Simulation summary

crystal; symmetry; theory; shear modulus [GPa]; Young's modulus [GPa]; Poisson ratio; density [g/cm³]; hydrostatic bulk modulus [GPa]; universal anisotropy index
Sb4Te3Se3; Cm; r2SCAN+rVV10; 20.1; 49.8; 0.24; 6.11; 28.6; 1.7